Calculated properties

With DFT (r2SCAN), we obtain for weberite-type La₃TaO₇(101) surface an ionization potential of 5.88 eV.
Calculations on orthorhombic KNaPtTe(010) surface [Pmmn, #59] with DFT (r2SCAN) yield an ionization potential of 1.35 eV.
Calculations on rhombohedral NiMnAl₂O₆ [R3, #146] with r2SCAN+U yield a theoretical band gap of 1.70 eV.
With Boltzmann equation in PET-MAD, on a structure that the potential relaxed and DFT didn't, we obtain for monoclinic BaCu₆O₄ [P2/c, #13] (temperature: 300) a share of the lattice thermal conductivity that is tunnelling between modes at 300 K by the Boltzmann equation in a learned potential of 32.22 %, a share of the heat-carrying phonons' scattering that is by four-phonon collisions at 300 K by the Boltzmann equation in a learned potential of 14.2 %, a free path beyond which half of the heat is carried at 300 K by the Boltzmann equation in a learned potential of 10.9 nm, a lattice thermal conductivity along a at 300 K by the Boltzmann equation in a learned potential of 0.97 W/(m K), a lattice thermal conductivity along b at 300 K by the Boltzmann equation in a learned potential of 1.00 W/(m K) and a lattice thermal conductivity along c at 300 K by the Boltzmann equation in a learned potential of 1.19 W/(m K).